## monoclinic SrMgGe₂O₆ (No. 15)
r2SCAN results
elastic tensor component C44: 61.3 GPa
elastic tensor component C55: 54.5 GPa
elastic tensor component C66: 66.0 GPa
elastic tensor component C15: 10.7 GPa
elastic tensor component C25: 3.6 GPa
elastic tensor component C35: 4.3 GPa

## hexagonal Ru₇B₃ (No. 186)
r2SCAN results
bulk elastic modulus: 313 GPa

## InGa5I6 (C2/m)
r2SCAN+rVV10 results
number of electrons in occupied 5s states per In atom: 1.9
band center ε_5s − E_VBM of occupied In states: -3.33 eV
number of electrons in occupied 5p states per In atom: 1.0
number of electrons in occupied 4s states per Ga atom: 1.9
band center ε_4s − E_VBM of occupied Ga states: -4.24 eV
number of electrons in occupied 4p states per Ga atom: 1.1

## trigonal TaWC (No. 156)
r2SCAN results
R at λ = 450 nm: 47 %
R at λ = 550 nm: 51 %
R at λ = 633 nm: 53 %
R at λ = 650 nm: 53 %

## BiMo2S2 (P21/m)
r2SCAN results
remark: metallic, and in good metals electrons carry most of the heat
B/G: 1.69
P-wave velocity V_P: 4.19 km s⁻¹
shear wave velocity: 2.41 km s⁻¹
mean acoustic wave velocity: 2.67 km s⁻¹
Debye temperature θ_D: 292 K
minimum lattice contribution to the thermal conductivity: 0.67 W m-1 K-1

## tetragonal MgTi₂W (No. 123)
r2SCAN results
dip position in the reflection spectrum: 440 nm
reflectance at the dip: 48 %

## tetragonal Sn₃O₄ (No. 135)
r2SCAN results
bulk elastic modulus: 65 GPa

## orthorhombic Sr₂Rh₂ZnGa (No. 72)
r2SCAN results
ε″ (interband, 3 eV): 8.5
ε″ (interband, 5 eV): 2.8